First-principles data

* Ti3C2N (No. 71): DFT-r2SCAN ρ 5.08 g/cm^3, energy above the convex hull of competing phases -5 meV per atom, cohesion energy 7.02 eV atom⁻¹, density of states at the Fermi energy 0.25 per eV per atom
* V3Si2O8 (Pc): r2SCAN+U shear modulus μ 99 GPa, Young's modulus (Y) 252 GPa
* La2Y2Rh3 (I213): linear response in r2SCAN electron-phonon coupling constant λ (r2SCAN) 0.63
* La4GeS3 (No. 139): DFT-r2SCAN ΔEf -2.12 eV atom⁻¹